Ti substituting for Ni at the coincidence interface of Si-terminated NiSi2(111) with O-terminated α-quartz SiO2(0001), substituting on the most open Ni site, one solute atom per 0.88 nm², matched at 7:4 surface cells, rotated by 19.1°, SiO2 strained by 2.4% and 2.4% | r²SCAN (remark: not checked against measurements; an idealized interface, with no sites tried inside the SiO2; the partner has distorted; the two sides sheared, so it depends on the coverage) | segregation energy from its most stable form, off the lattice sites beside an empty Ni site, in bulk NiSi2 (negative if bound): -0.55 eV